First-principles data

Si-doped InAs (F-43m, 5.6×10²⁰ cm⁻³, 3.12% of In sites substituted), periodic dopant array, charge state q = 0, cell fixed to the undoped r2SCAN+rVV10 lattice, no SOC
functional: TASK on r²SCAN geometries
remark: not checked against measurements
number of free electrons per dopant: 1

Ti(0001) substrate with a pseudomorphic Os coating, 2 ML thick
functional: r²SCAN+rVV10
remark: the slab's magnetism may be an artefact
work function: 5.07 eV
shortest distance from the first layer to substrate Ti: 2.58 Å
magnitude of the top layer's Hirshfeld spin moment per atom: 0.00 μB
top layer's d-band centre relative to the Fermi level: -1.48 eV

substitutional Al on the Hf site at the 90° head-to-tail (011) domain wall of orthorhombic Pca2_1 HfO2, twin law (a,b,c) → (a,c,b), defect of charge -1 at (0.5, 0.5, 0) in the nonpolar parent-phase cell, 1 defect/74 Å² of wall
functional: r²SCAN+rVV10
remark: not checked against measurements; the two domains differ here, though by symmetry they shouldn't; the periodic cell distorts the wall's potential step; the wall slides freely from some places; the wall is held partway through a step, so it depends on the defects' spacing; uncorrected for its images' field, which can attract the wall
binding energy to the wall (positive if they attract): 0.250 eV

bare Ir(111) surface, ordered monolayer of the phosphonic acid C12H27O3P (R-PO(OH)2 → RPO3H* + ½ H2, R = dodecyl), 2-molecule cell, 4.49 molecules/nm²
functional: BEEF-vdW on rev-vdW-DF2 geometries
remark: not checked against measurements; a thicker slab probably binds a little more strongly
reaction energy per molecule (from the uncoated surface and the gas, negative if favourable): -1.30 eV

electron-impact ion-pair formation from gas-phase SiFClBrI giving SiClBrI⁺ and F⁻
functional: PBE0-D3(BJ)//ωB97X-D3(BJ)
remark: not checked against measurements
thermochemical threshold energy at 0 K: 10.49 eV

gaseous As(O)H2, name: dihydridooxoarsenic
functional: ωB97M-V without VV10//ωB97X-D3(BJ)
dipole moment: 3.05 D

gas-phase dissociative ionization e⁻ + n-C3F7 → C2F5⁺ + CF2 + 2 e⁻, parent molecule: heptafluoropropyl radical
functional: PBE0-D3(BJ)//ωB97X-D3(BJ)
remark: not checked against measurements
thermochemical threshold energy at 0 K: 11.72 eV

aluminum nitride (AlN), N self-interstitial, charge +2, spin 1/2, about C1 symmetry, nucleus: Al with 4 N at 1.86 to 1.90 Å, 4.46 Å from the atom with the most spin
functional: HSE
remark: the isotropic part lacks core polarization
principal ²⁷Al hyperfine value (smallest in size): 4.38 MHz
principal ²⁷Al hyperfine value (middle in size): 4.44 MHz
principal ²⁷Al hyperfine value (largest in size): 7.02 MHz

hydrogen-terminated Si0.5Ge0.5 (100) in the 2×1 reconstruction with singly capped dimer atoms, recoil ejection of GeH from the surface, kick 25° from the outward normal at a random open azimuth to the group GeH as a whole, which has 2 Ge-Ge and 1 Ge-Si bonds to the surface and whose Ge lies 1.45 Å below the highest atom, 1.22 nm² cell at 0 K
functional: r²SCAN molecular dynamics
remark: not checked against measurements
outward kinetic energy left to the GeH once it has escaped (estimated after a recoil of 8.49 eV): 0.45 eV
outward kinetic energy left to the GeH once it has escaped (estimated after a recoil of 9.638 eV): 1.52 eV

the gas-phase dissociative ionization e⁻ + Al(SiMe3)Cl → Al(SiMe3) + Cl⁺ + 2 e⁻
functional: CCSD(T)//ωB97X-D3(BJ)
remark: not checked against measurements
thermochemical threshold energy at 0 K: 16.85 eV

reaction [Co(H2O)6]²⁺ + CH2N5⁻ ⇌ [Co(CH2N5)(H2O)5]⁺ + H2O in aqueous solution, ligand, in any protonation state: 5-aminotetrazolate
functional: PBE0-D3(BJ)/SMD//B3LYP-D4 with no outer waters
remark: the same calculation in ωB97M-V/SMD missed its lab check; the method's mean absolute error on like measurements is 8.8 log units
log10 of the binding constant at 25 °C: 6.2

amorphous Al2O3 surface with an OH density of 7.2 nm⁻², reaction Mo(CO)6 → Mo(CO)5* + CO at a full inhibitor layer of trichloro(propyl)silane (bound by Si(nPr)Cl3 + H* → SiC3H7Cl2* + HCl; 2.7 per nm²), less one molecule per cell,, surface cell area 1.11 nm², p = 10 Pa
functional: transition-state theory on ωB97M-V//r²SCAN+rVV10
remark: not checked against measurements; an unconfirmed saddle; one patch of a glass that a learned potential made; the separated products may be too high; the slab has a lower form; with estimated vibrations
log10 of the net rate per site in s⁻¹, ignoring competing reactions (150 °C): -8.6
log10 of the net rate per site in s⁻¹, ignoring competing reactions (250 °C): -7.1
log10 of the net rate per site in s⁻¹, ignoring competing reactions (350 °C): -6.1

uncovered, distorted (100) face of TaN in its cubic phase, reacted octafluorocyclobutane (split into C4F6 (on Ta) and 2 × F (on Ta)), surface coverage 0.65 nm⁻²
functional: r²SCAN on r²SCAN+rVV10 geometries
remark: the thin slab distorts; the surface is metastable, as it has a lower form; other products may be lower
work function with the adsorbate: 3.36 eV

Ru(0001), with a quarter layer of O in hcp hollows (2×2), surface Ru atom (bonded to 9 Ru, and to N of the adsorbate; 1.2 Å below the adsorbate-free surface's top heavy atom) beside adsorbed atomic N, coverage 0.99 per nm²
functional: PBEsol ΔSCF on r²SCAN+rVV10 geometries
core-level Ru 3d5/2 binding energy (from the Fermi level, calibrated to one measured line): 279.91 eV
core-level Ru 3d5/2 binding-energy shift (relative to the substrate's own line): -0.08 eV

amorphous 5:1:6 indium-gallium-zinc oxide, Zn atom (bonded to 4 O at 1.94 to 2.07 Å), quenched, defect-free, sample ID 3
functional: HSE06 on r²SCAN geometries
remark: such values missed their lab check; a learned potential made the glass
quadrupole coupling C_Q of ⁶⁷Zn: 15.9 MHz

tetragonal SrTiO3(001) (clean, SrO-terminated), etch step *OH + *OH → *O + H2O(g) (H2O forming from OH and a neighbouring OH; once the site has reacted with 2 HF), 1.21 nm² supercell
functional: transition-state theory on r²SCAN+rVV10
remark: not checked against measurements; the initial surface may have a lower form; the products lie above the transition state
log10 of the rate constant of crossing the barrier in s⁻¹ (25 °C): -1.1
log10 of the rate constant of crossing the barrier in s⁻¹ (250 °C): 5.6
log10 of the rate constant of crossing the barrier in s⁻¹ (600 °C): 9.1